{"compound": "wurtzite-phase GaN (0001) layer between two grounded N-terminated VN (111) contacts", "system": "8 cation layers, rock-salt VN strained to match the film, abrupt interfaces, single domain, layers numbered along the polarization direction", "method": "r2SCAN+rVV10", "remark": "not checked against measurements; an electrode reconstructed", "cation ⟨q_Bader⟩ in cation layer 1 [e]": 1.60, "cation ⟨q_Bader⟩ in cation layer 2 [e]": 1.62, "cation ⟨q_Bader⟩ in cation layer 3 [e]": 1.62, "cation ⟨q_Bader⟩ in cation layer 4 [e]": 1.62, "cation ⟨q_Bader⟩ in cation layer 5 [e]": 1.62, "cation ⟨q_Bader⟩ in cation layer 6 [e]": 1.62}